DFT results

Crystal	System	Method	Remark	O K-edge σ_abs at peak 1 of 4 [Mb]	O K-edge XAS intensity at the top of peak 2 of 4 (as a cross section) [Mb]	O K-edge XANES peak cross-section (peak 3 of 4) [Mb]	Oxygen K-edge X-ray absorption cross section at peak 4 of 4 [Mb]
amorphous InGaZnO4 (a-InGaZnO4)	O atom (neighbours Ga at 1.85 Å (which has 4 O), Zn at 1.91 Å (4 O), In at 2.16 Å (5 O); 1.68 Å from the defect) at an O vacancy (charge +2; the missing O was bonded to 1 In, 1 Ga and 2 Zn; nearest metals Zn at 1.9 Å, Ga at 2.0 Å, Zn at 2.4 Å, In at 2.5 Å and Ga at 3.2 Å), 1 eV smearing, energy calibration from the experimental ZnO peak position	r2SCAN with half a core hole	not checked against measurements; a learned potential made the glass	1.36	0.82	0.63	0.58